transition-state theory on HSE06-D3(BJ)//r²SCAN+rVV10 predicts that the reaction H* + H* → H2(g) (recombinative desorption) at the two atoms of one dimer (Si-H and Si-H) on H-covered Ge(001)-2×1, with its top layer of Si (A = 2.56 nm² per surface cell) (remark: r2SCAN+rVV10 missed its lab check on barriers) has a log10[k(300 °C)/s⁻¹] of -8.8, a log10[k(400 °C)/s⁻¹] of -5.5 and a log10[k(500 °C)/s⁻¹] of -3.0.
transition-state theory on r²SCAN+rVV10 gives the reaction O-Hf(NEt2)3* + H2O + H2O → O-Hf(NEt2)2(OH)* + HNEt2 + H2O (co-reactant's ligand exchange; following O-H* + Hf(NEt2)4 → O-Hf(NEt2)3* + HNEt2; the grafted Hf is bonded to one O and one OH of the surface) on low-cristobalite SiO2(101) with 4.9 single silanol groups per square nanometre (A = 1.63 nm² per surface cell) (remark: this method missed its lab check on barriers; a barrierless path may exist; a higher saddle may lie on the way; a lower path may exist) a log10(k/s⁻¹) from the adsorbed state at 100 °C of 7.2, a log10(k/s⁻¹) from the adsorbed state at 200 °C of 8.1, a log10(k/s⁻¹) from the adsorbed state at 300 °C of 8.7 and a log10(k/s⁻¹) from the adsorbed state at 400 °C of 9.1.
transition-state theory on HSE06-D3(BJ)//r²SCAN+rVV10 with a ωB97M-V cluster correction gives the reaction SbH3(g) → SbH2* + H* (dissociative adsorption) at two bonded surface atoms (bare Si and bare Si) on Si(110) with H termination away from the reaction site (A = 1.25 nm² per surface cell) (remark: r2SCAN+rVV10 missed its lab check on barriers) a log10(k/s⁻¹) from the adsorbed state at 800 °C of 11.0 and a log10(k/s⁻¹) from the adsorbed state at 1000 °C of 11.2.